Formula	Space group	Functional	Result
Si: the Si(001) surface with 1 B, 1 P and 1 H added, and 1 Si removed, structure e5a995	-	PBEsol	energy referenced to the starting point -0.97 eV
rhombohedral Sr₃O₅H₄	R3̄m	vdW-DF-cx	D_calc 3.63 g/cm3; decomposition energy ΔE_d (compound minus competing phases) 23 meV per atom